Simulation summary

* wurtzite gallium nitride (space group #186), aluminum substituting for gallium next to interstitial nitrogen, charge +1, spin 1, about Cs symmetry, nucleus: Ga with 4 N at 1.96 Å, 2.92 Å from the atom with the most spin: r²SCAN on HSE06 geometries (remark: the isotropic part lacks core polarization; in a test radical the isotropic part was over 25% off the all-electron value) ⁶⁹Ga isotropic hyperfine coupling -7.97 MHz, axial hyperfine coupling constant b of ⁶⁹Ga (with A∥ = a + 2b) 0.62 MHz